{"formula": "HfZr₄Se₅Te₅", "sg": "P3m1, trigonal", "case": "+3% [11̄00] uniaxial strain", "xc": "vdW-DF3-opt1", "density of states within about 0.4 eV of the Fermi level [states/eV per atom]": 0.288}